r²SCAN+rVV10 run on C18H30Cl2O2P2PtS2 (P-1, No. 2) finished: Cl NQCC (absolute value) = 41.9 MHz, frequency of the uppermost Cl NQR line = 21.0 MHz
r2SCAN meta-GGA run on HfAu3Al (Pm-3m, No. 221) finished: Al NQCC (absolute value) = 1.10 MHz, frequency of the uppermost Al NQR line = 0.331 MHz
r2SCAN meta-GGA run on BaNb2V2O11 (R-3m, No. 166) finished: Nb NQCC (absolute value) = 10.6 MHz, frequency of the uppermost Nb NQR line = 1.77 MHz, V_zz at the V nucleus = 0.35 ×10²¹ V/m², EFG asymmetry parameter η at the V site = 0.00, V NQCC (absolute value) = 0.443 MHz, frequency of the uppermost V NQR line = 0.095 MHz
r2SCAN meta-GGA run on Ba2ZnGe2OS6 (P-42_1m, No. 113) finished: Zn NQCC (absolute value) = 0.822 MHz, frequency of the uppermost Zn NQR line = 0.247 MHz, V_zz at the Ge nucleus = 6.34 ×10²¹ V/m², EFG asymmetry parameter η at the Ge site = 0.88, Ge NQCC (absolute value) = 30.0 MHz, frequency of the uppermost Ge NQR line = 4.68 MHz
r2SCAN meta-GGA run on Na2NiRh2S6 (C2/m, No. 12) finished: Ni NQCC (absolute value) = 7.65 MHz, frequency of the uppermost Ni NQR line = 4.36 MHz, V_zz at the Rh nucleus = 3.65 ×10²¹ V/m², EFG asymmetry parameter η at the Rh site = 0.33
r2SCAN meta-GGA run on BaMg2Ga (Cmcm, No. 63) finished: Mg NQCC (absolute value) = 5.07 MHz, frequency of the uppermost Mg NQR line = 1.52 MHz, V_zz at the Ga nucleus = -1.93 ×10²¹ V/m², EFG asymmetry parameter η at the Ga site = 0.15, Ga NQCC (absolute value) = 7.97 MHz, frequency of the uppermost Ga NQR line = 4.00 MHz
r2SCAN meta-GGA run on Li4Be3(PO4)3Br (P-43n) finished: Be NQCC (absolute value) = 0.087 MHz, frequency of the uppermost Be NQR line = 0.044 MHz, V_zz at the P nucleus = -0.124 ×10²¹ V/m², EFG asymmetry parameter η at the P site = 0.00, V_zz at the O nucleus = 9.33 ×10²¹ V/m², EFG asymmetry parameter η at the O site = 0.33
r2SCAN meta-GGA run on ScRuAuZn (Pmmm, No. 47) finished: Ru NQCC (absolute value) = 93.8 MHz, frequency of the uppermost Ru NQR line = 28.1 MHz, V_zz at the Zn nucleus = -2.99 ×10²¹ V/m², EFG asymmetry parameter η at the Zn site = 0.88, Zn NQCC (absolute value) = 8.83 MHz, frequency of the uppermost Zn NQR line = 2.38 MHz